Computed values

ordered Hg₀.₅Mg₀.₅S₀.₂₅Se₀.₇₅ (Cm) | HSE06 | cell volume per atom 27.0 Å³ per atom